## RaHfO$_3$ in Pm$\bar{3}$m
r2SCAN results
bulk modulus: 168 GPa

## Na$_4$TeBr$_2$ in Cmmm
r2SCAN results
bulk modulus: 10 GPa

## Ge3SeS2 in P3m1
r2SCAN results
bulk modulus: 29 GPa

## Ag$_4$Mn$_3$PdO$_6$ in C2/m
r2SCAN results
bulk modulus: 134 GPa

## MgGe$_3$N$_4$ in P2$_1$2$_1$2$_1$
r2SCAN+rVV10 results
bulk modulus: 133 GPa

## Fe7CoAl2Si6 in R-3m
r2SCAN results
bulk modulus: 261 GPa

## Hf$_4$Be$_4$AlGe$_3$ in P$\bar{6}$m2
PBEsol results
bulk modulus: 138 GPa

## PmCu$_2$BS$_4$ in P3$_1$21
r2SCAN results
bulk modulus: 93 GPa

## KNa$_4$Ca$_4$(AsO$_4$)$_4$F in I4/m
r2SCAN results
bulk modulus: 72 GPa

## Ag2MgSiTe4 in I-4
r2SCAN results
bulk modulus: 43 GPa

## La$_3$Ti$_2$Ge$_4$N$_{11}$ in P4bm
r2SCAN results
bulk modulus: 114 GPa

## La$_2$BiO$_2$ in I4/mmm
PBEsol results
bulk modulus: 65 GPa

## α-potassium alanate
r2SCAN+rVV10 results
bulk modulus: 14 GPa

## FeSc(BO3)2 in R-3
r2SCAN+U results
bulk modulus: 186 GPa

## ZnZrN$_2$ in Pna2$_1$
r2SCAN results
bulk modulus: 143 GPa

## CaY$_7$N$_8$ in Fm$\bar{3}$m
r2SCAN results
bulk modulus: 159 GPa